According to DFT (r2SCAN), MnP-type PtGe (Pnma) (+1.5% biaxial strain in the (100) plane, other dimensions held) (remark: without LO-TO splitting) has a top optical phonon of 242 cm⁻¹.

At the N12 level, PtNiNb (C2/c) shows an energy of formation of -0.5 eV per atom.

At the DFT-PBEsol level, InSc₄C₂S (P6̄m2) (remark: without LO-TO splitting) shows a top optical phonon of 568 cm⁻¹.

According to DFT (r2SCAN), Hf₂Ge (I4/mcm) has a volume of 19 Å³ per atom.

At the DFT (r2SCAN) level, NiPt₂Fe (P4/mmm) (+0.5% biaxial strain in the (001) plane) shows a lattice constant a of 3.874 Å, a lattice constant c of 3.619 Å, a density of 15.43 g/cm³, a mean distance to the nearest neighbour of 2.651 Å, a shortest distance from Fe to its first shell of neighbours of 2.651 Å and a longest distance from Fe to its first shell of neighbours of 2.739 Å. In the lab, unstrained NiPt2Fe (ferronickelplatinum, P4/mmm) shows a = 3.871, c = 3.635 Å and a density of 15.39 g/cm³ (calculated from X-ray cell).

According to DFT (r2SCAN), hcp Ti (remark: without LO-TO splitting) has a top optical phonon of 171 cm⁻¹.

According to DFT-PBEsol, InGa5B2As8 (R3m) has a computed band gap of 0.0 eV.

According to DFT (r2SCAN), LiNaCs₂TeSe (I2₁2₁2₁) has a density of 3.954 g/cm³, a mean distance to the nearest neighbour of 3.178 Å, a lattice constant a of 7.144 Å, a lattice constant b of 7.187 Å, a lattice constant c of 16.43 Å and a mean distance from Te to its 4 nearest neighbours of 3.048 Å.

According to DFT (r2SCAN), Mo₂VTa (C2/m) has an energy of formation of -0.1 eV per atom.

According to BEEF-vdW, Cu₅Pd (P6̄2m) has a volume of 13 Å³ per atom.

At the DFT-PBEsol level, MgZnO2 (C2/m) (at 10 GPa) shows a lowest optical phonon at the zone centre (negative if imaginary) of 149.6 cm⁻¹, a mean lattice thermal conductivity at 300 K of 12.64 W/(m K) and a mean lattice thermal conductivity at 300 K with a single isotope of each element of 12.94 W/(m K).

At the DFT-PBEsol level, Lu2Cl3I3 (P-6) shows an energy of formation of -1.8 eV per atom.